Simulation summary

Task: estimate the PET-OMat-S (machine-learned potential) result for a neutral Sr vacancy (next to 5 Ga and 3 Ir) in Sr2IrGa2 (C2/m) (30-atom cell, from the pure elements).
Answer: formation energy 1.96 eV

Task: estimate the GGA-PBEsol result for a neutral lutetium antisite on the sodium site (site 1 of 2) in Na3LuCl6 (R-3, No. 148) (30-atom supercell, elemental reference states).
Answer: formation energy 3.37 eV

Task: estimate the r²SCAN result for a neutral vacant gallium site (site 2 of 3) in Ba2PdAu3Ga4 (P-4m2, No. 115) (30-atom supercell, elemental reference states).
Answer: formation energy 0.91 eV

Q: What does TM give for a neutral hydrogen interstitial in Ta4VCrC4 (R-3m, No. 166) (40-atom supercell, elemental reference states) (remark: doubtful: it includes the strain energy of another functional's geometry)?
A: The formation energy is -0.10 eV.

Q: What does PET-OMAD-S (machine-learned potential) give for a neutral vacant aluminum site in TaW6Al (P4/mmm, No. 123) (32-atom supercell, elemental reference states)?
A: The formation energy is 2.70 eV.

Q: What does BEEF-vdW give for a neutral Ta-on-Mo antisite in TiMo2TaS8 (P-6m2) (36-atom cell, from the pure elements) (remark: doubtful: it includes the strain energy of another functional's geometry)?
A: The formation energy is -0.63 eV.

Q: What does HSE06 give for a neutral vacant chlorine site in CsLiTeCl6 (P312, No. 149) (27-atom supercell, elemental reference states) (remark: doubtful: it includes the strain energy of another functional's geometry)?
A: The formation energy is 1.64 eV.

Q: What does GGA-PBEsol give for a neutral magnesium antisite on the gallium site (5-fold site) in Sr2Mg4InGa3 (P-4m2, No. 115) (30-atom supercell, elemental reference states)?
A: The formation energy is 1.10 eV.